At the DFT-PBE level, ZrTi2GeO8 in P2, No. 3 (+1.5% [010] uniaxial strain) shows a mean electron mass of 1.09 m_e.

At the GFN1-xTB (tight binding) level, ordered In0.25Ga0.75N in P3m1, No. 156 (-1.6% [0001] uniaxial strain) shows a volume of 13.8 Å³/atom.